Calculated properties

When Li2AuIn (F-43m) (r2SCAN structure) is calculated with HSE06 + Boltzmann transport with a constant mean free path (remark: the same calculation in r2SCAN missed its lab check), the n_H(295 K) from the magnitude of the mean Hall coefficient is 9.80 ×10²² cm⁻³ and the Hall-effect mobility at 295 K per nm of carrier mean free path is 0.653 cm² V⁻¹ s⁻¹.
When YPdTl (#189) (r²SCAN geometry) is calculated with r²SCAN + Boltzmann transport with a constant mean free path (remark: this method missed its lab check; the bands' parts of the mean Hall coefficient nearly cancel, so unequal scattering could change even its sign; so anisotropic that a polycrystal's value can lie far from the mean), the n_H(295 K) from the magnitude of the mean Hall coefficient is 3.39 ×10²² cm⁻³ and the Hall-effect mobility at 295 K per nm of carrier mean free path is 1.01 cm² V⁻¹ s⁻¹.
We ran LAK + Boltzmann transport with a constant mean free path on rock-salt YS (#225) (r²SCAN geometry) (remark: the same calculation in r2SCAN missed its lab check) and found that its n_H(295 K) from the magnitude of the mean Hall coefficient is 2.97 ×10²² cm⁻³ and its Hall-effect mobility at 295 K per nm of carrier mean free path is 2.10 cm² V⁻¹ s⁻¹.
When Rb2Zn5Sb4 (#63) (r2SCAN-relaxed structure, b < a < c) is calculated with r²SCAN with spin–orbit coupling + Boltzmann transport with a constant mean free path (remark: the same calculation in r2SCAN missed its lab check; without dispersion, so weakly bound layers or chains may lie too far apart; its Fermi surface is small, so slight doping could change this greatly; it has a gap, or nearly one, in some functional, so may be no metal; so anisotropic that a polycrystal's value can lie far from the mean), the n_H(295 K) from the magnitude of the mean Hall coefficient is 0.221 ×10²² cm⁻³ and the Hall-effect mobility at 295 K per nm of carrier mean free path is 0.774 cm² V⁻¹ s⁻¹.